With r²SCAN, we obtain for the (112̄0) surface plane of trigonal FeCoAl [P3m1, trigonal] a vacuum work function of 4.66 eV.
With r²SCAN, we obtain for the (210) surface plane of tetragonal Ba₄InBi₄ [P4₂/nmc, tetragonal] a vacuum work function of 3.44 eV.
With r²SCAN, we obtain for the (201) surface plane of orthorhombic V₅P₂N [Pbam, orthorhombic] a vacuum work function of 4.29 eV.
Calculations on the (213̄1) surface plane of rhombohedral Mg₂CoZn₃ [R3̄m, rhombohedral] with r²SCAN yield a vacuum work function of 3.89 eV.
With r2SCAN+rVV10, we obtain for the (001) surface plane of orthorhombic Y₃GeTe₂ [Immm, orthorhombic] a vacuum work function of 3.10 eV.
Experimentally, LaNi5 (phase not stated) has a work function of 3.47 eV (1200 to 1450 K, thermionic, at maximum emission current, thermionic emission). Calculations on the (213̄1) surface plane of CaCu5-type lanthanum pentanickel [P6/mmm, hexagonal] with r²SCAN yield a vacuum work function of 3.74 eV.
With r²SCAN, we obtain for the (112) surface plane of tetragonal LaPd₂Al₂ [P4/nmm, tetragonal] a vacuum work function of 3.66 eV.
With r²SCAN, we obtain for the (111) surface plane of orthorhombic Yb₃Sn₅ [Cmcm, orthorhombic] a vacuum work function of 3.92 eV.
Calculations on the (100) surface plane of monoclinic Zr₈C₃O₂ [C2/m, monoclinic] with r²SCAN yield a vacuum work function of 4.11 eV.
Calculations on the (0001) surface plane of rhombohedral Ti₂In₂N [R3̄m, rhombohedral] with r²SCAN yield a vacuum work function of 3.97 eV.
With r2SCAN+rVV10, we obtain for the (112) surface of ZrPd2 [I4/mmm] a vacuum work function of 3.95 eV.
With r²SCAN, we obtain for the (001) surface of Hf2GaSb3 [P-4m2] a vacuum work function of 4.80 eV.
With r2SCAN+rVV10, we obtain for the (101) surface plane of monoclinic Sc₃AsTe [P2₁/m, monoclinic] a vacuum work function of 3.19 eV.
With r²SCAN, we obtain for the (310) surface plane of cubic HfRe [Pm3̄m, cubic] a vacuum work function of 3.70 eV.
With r²SCAN, we obtain for the (321) surface plane of tetragonal Sc₂Co [I4/mcm, tetragonal] a vacuum work function of 3.01 eV.
Calculations on the (041) surface plane of orthorhombic ZrTi₂Ni [Cmcm, orthorhombic] (no spin) with r²SCAN yield a vacuum work function of 3.56 eV.
With r²SCAN, we obtain for the (103) surface plane of tetragonal LiNdSb₂ [P4/nmm, tetragonal] a vacuum work function of 4.01 eV.
With r²SCAN, we obtain for the (101) surface plane of fct iron platinum a vacuum work function of 4.74 eV.
Calculations on the (001) surface plane of orthorhombic MoCoB₂ [Pnma, orthorhombic] with r²SCAN yield a vacuum work function of 4.70 eV.
With r²SCAN, we obtain for the (10-2) surface of CaCu4P2 [P21/c] a vacuum work function of 3.98 eV.
Calculations on the (112̄) surface plane of triclinic Cu₁₃Si₂ [P1̄, triclinic] with r2SCAN+rVV10 yield a vacuum work function of 4.99 eV.
Calculations on the (312̄) surface plane of monoclinic Fe₂Ni₅ [C2/c, monoclinic] with r²SCAN yield a vacuum work function of 4.68 eV.
With r2SCAN+rVV10, we obtain for the (100) surface of Li3IrIn4 [I4/mmm] a vacuum work function of 3.81 eV.
Calculations on the (111) surface plane of monoclinic Y₂GeP [C2/m, monoclinic] with r²SCAN yield a vacuum work function of 2.67 eV.
With r²SCAN, we obtain for the (0001) surface plane of hexagonal HgWN₂ [P6₃/mmc, hexagonal] a vacuum work function of 4.88 eV.
With r²SCAN, we obtain for the (111) surface plane of A15 Mo₃Ir a vacuum work function of 4.27 eV.
With r²SCAN, we obtain for the (001) surface of NiPdTe [P4/nmm] (no spin) a vacuum work function of 4.37 eV.
With PBEsol, we obtain for the (201) surface plane of monoclinic Sc₄Zn [C2/m, monoclinic] a vacuum work function of 3.36 eV.
With r²SCAN, we obtain for the (311) surface of MgZrGa2 [P4/mmm] a vacuum work function of 3.63 eV.
With r2SCAN+rVV10, we obtain for the (011) surface plane of orthorhombic Nb₂CuSi₂ [Immm, orthorhombic] a vacuum work function of 4.56 eV.
Calculations on the (001) surface plane of orthorhombic FeCoP [Pnma, orthorhombic] with r²SCAN yield a vacuum work function of 4.48 eV.
Calculations on the (201) surface of CaAc2Ge2 [P4/mbm] with r2SCAN+rVV10 yield a vacuum work function of 3.13 eV.